compound	case	functional	remark	infrared intensity I⊥ (per cell, field perpendicular to the surface plane) [km/mol]
amorphous SiO2 with 4.1 OH per nm²	band of the Si-O stretch of OH bonded to Si (mixed with the bend of OH bonded to Si; motion of the slab's own bonds; the higher in wavenumber of 2 such; one mode per cell) at the reacting site before the step O-H* + Hf(NEtMe)4 → O-Hf(NEtMe)3* + HNEtMe, 1.5 nm² cell	rev-vdW-DF2	not checked against measurements; one small patch, and a learned potential made the glass	0.0